Mg at the (10-11)[1-210] symmetric tilt grain boundary in hcp Ru, Ru-site substitution, solute areal density 7.6 nm⁻² by r²SCAN → minimum Mg-Ru internuclear distance 2.58 Å, shortest Mg-Mg contact 2.70 Å, Bader charge of the Mg solute 1.58 e, Δδ_n (normal expansion, relative to clean GB) 0.19 Å